r2SCAN meta-GGA gives HfTaSi3C5 (space group Cm) a mean distance from the Hf site to its 4 nearest neighbours of 2.156 Å.